{"compound": "N-incorporated SiO₂ on Si(001)", "system": "O atom (bonded to 2 Si at 1.63 to 1.65 Å with an angle of 168°; 2.9 Å from the defect's centre; 1.3 Å into the amorphous SiO2 from the interface) at a regular Si-Si bond with added N (charge 0; spin moment 1 μB; 1.2 Å into the Si from the interface) in a stack", "method": "HSE", "remark": "one small model of the interface", "oxygen partial atomic charge (IAO scheme, ground state) [e]": -0.89}